r2SCAN+rVV10 run on Na2TlBiSe4 in P2/m finished: mean Bader charge (Na) = 0.85 e, mean Bader charge (Tl) = 0.87 e, mean Bader charge (Bi) = 1.20 e, mean Bader charge (Se) = -0.94 e
DFT (r2SCAN) run on EuRuB4 in Pbam finished: mean Bader charge (Eu) = 1.46 e, mean Bader charge (Ru) = 0.13 e, mean Bader charge (B) = -0.40 e
DFT (r2SCAN) run on Ir2Cu3Zn4 in C2/m, No. 12 finished: mean Bader charge (Ir) = -0.96 e, mean Bader charge (Cu) = 0.09 e, mean Bader charge (Zn) = 0.41 e
DFT (r2SCAN) run on PdZrF6 in Fm-3m, No. 225 finished: mean Bader charge (Pd) = 1.44 e, mean Bader charge (Zr) = 2.90 e, mean Bader charge (F) = -0.72 e
r2SCAN+rVV10 run on La4GaTe2Se in P2/m finished: mean Bader charge (La) = 1.51 e, mean Bader charge (Ga) = -1.83 e, mean Bader charge (Te) = -1.36 e, mean Bader charge (Se) = -1.47 e
DFT (r2SCAN) run on NaPd3O4 in Pm-3n, No. 223 finished: mean Bader charge (Na) = 0.88 e, mean Bader charge (Pd) = 0.99 e, mean Bader charge (O) = -0.96 e
DFT (r2SCAN) run on Ir2GaAl in Fm-3m finished: mean Bader charge (Ir) = -1.59 e, mean Bader charge (Ga) = 0.90 e, mean Bader charge (Al) = 2.27 e
DFT (r2SCAN) run on Hf2CoIr in Fm-3m, No. 225 finished: mean Bader charge (Hf) = 1.62 e, mean Bader charge (Co) = -0.73 e, mean Bader charge (Ir) = -2.51 e
DFT (r2SCAN) run on LaCu2 in I41/amd finished: mean Bader charge (La) = 1.43 e, mean Bader charge (Cu) = -0.72 e
r2SCAN+rVV10 run on K6Te2Se in Immm, No. 71 finished: mean Bader charge (K) = 0.77 e, mean Bader charge (Te) = -1.54 e, mean Bader charge (Se) = -1.56 e
r2SCAN+rVV10 run on Cs2K3TlBr6 in C2/m, No. 12 finished: mean Bader charge (Cs) = 0.82 e, mean Bader charge (K) = 0.84 e, mean Bader charge (Tl) = 0.68 e, mean Bader charge (Br) = -0.81 e
DFT (r2SCAN) run on Sr2IrAuAl4 in Amm2, No. 38 finished: mean Bader charge (Sr) = 1.35 e, mean Bader charge (Ir) = -4.28 e, mean Bader charge (Au) = -3.20 e, mean Bader charge (Al) = 1.19 e
DFT (r2SCAN) run on MnFeIr6 in P4/mmm, No. 123 finished: mean Bader charge (Mn) = 1.04 e, mean Bader charge (Fe) = 0.91 e, mean Bader charge (Ir) = -0.32 e
DFT (r2SCAN) run on Ti2IrGa3 in P6_3/mmc, No. 194 finished: mean Bader charge (Ti) = 1.29 e, mean Bader charge (Ir) = -1.89 e, mean Bader charge (Ga) = -0.23 e
DFT (r2SCAN) run on ThB12H12 in Cc, No. 9 finished: mean Bader charge (Th) = 1.81 e, mean Bader charge (B) = 0.48 e, mean Bader charge (H) = -0.63 e
r2SCAN+rVV10 run on Rb2HgI4 in P2_1/m, No. 11 finished: mean Bader charge (Rb) = 0.84 e, mean Bader charge (Hg) = 0.41 e, mean Bader charge (I) = -0.52 e